| Compound | Space group | Method | Result |
|---|---|---|---|
| Rb3HgCl5 | I4/mcm | r2SCAN+rVV10 | per-atom electron population of the occupied Rb(4p) states 6.0; Rb 4p-band center vs. VBM (occupied states) -9.03 eV; per-atom electron population of the occupied Hg(5d) states 10; Hg 5d-band center vs. VBM (occupied states) -5.72 eV; per-atom electron population of the occupied Cl(3p) states 5.7; Cl 3p-band center vs. VBM (occupied states) -1.43 eV |
| orthorhombic FeCo2 | Cmmm | DFT-r2SCAN | per-atom electron population of the occupied Fe(3d) states 6.7; occupied Fe 3d band centre relative to E_F -3.20 eV; per-atom electron population of the occupied Co(3d) states 7.7; occupied Co 3d band centre relative to E_F -3.21 eV |
| Zr7Bi2 | P-62m | DFT-r2SCAN | per-atom electron population of the occupied Zr(4d) states 3.1; occupied Zr 4d band centre relative to E_F -1.58 eV; per-atom electron population of the occupied Bi(6s) states 1.6; occupied Bi 6s band centre relative to E_F -11.77 eV; per-atom electron population of the occupied Bi(6p) states 3.7; occupied Bi 6p band centre relative to E_F -3.53 eV |
| Bi2ZrO5 | Pnma | DFT-r2SCAN | per-atom electron population of the occupied Bi(6s) states 1.8; Bi 6s-band center vs. VBM (occupied states) -8.72 eV; per-atom electron population of the occupied Bi(6p) states 1.3; Bi 6p-band center vs. VBM (occupied states) -4.39 eV; per-atom electron population of the occupied Zr(4d) states 1.7; Zr 4d-band center vs. VBM (occupied states) -3.99 eV |
| HfCuSiP | P4/nmm | DFT-r2SCAN | per-atom electron population of the occupied Hf(5d) states 3.3; occupied Hf 5d band centre relative to E_F -3.59 eV; per-atom electron population of the occupied Cu(3d) states 9.7; occupied Cu 3d band centre relative to E_F -4.10 eV; per-atom electron population of the occupied Si(3p) states 2.8; occupied Si 3p band centre relative to E_F -4.19 eV |
| monoclinic Ca3AsP | P21/c | r2SCAN+rVV10 | per-atom electron population of the occupied As(4s) states 1.8; As 4s-band center vs. VBM (occupied states) -9.76 eV; per-atom electron population of the occupied As(4p) states 5.0; As 4p-band center vs. VBM (occupied states) -1.66 eV; per-atom electron population of the occupied P(3p) states 4.9; P 3p-band center vs. VBM (occupied states) -1.35 eV |
| trigonal Ba6RhAgAu | P-31c | DFT-r2SCAN | per-atom electron population of the occupied Ba(5p) states 6.0; occupied Ba 5p band centre relative to E_F -14.35 eV; per-atom electron population of the occupied Rh(4d) states 9.1; occupied Rh 4d band centre relative to E_F -1.85 eV; per-atom electron population of the occupied Ag(4d) states 9.9; occupied Ag 4d band centre relative to E_F -4.97 eV |
| monoclinic La3Re2O10 | C2/m | DFT-r2SCAN | per-atom electron population of the occupied La(5d) states 1.1; La 5d-band center vs. VBM (occupied states) -4.49 eV; per-atom electron population of the occupied La(4f) states 0.2; La 4f-band center vs. VBM (occupied states) -3.39 eV; per-atom electron population of the occupied Re(5d) states 4.2; Re 5d-band center vs. VBM (occupied states) -5.70 eV |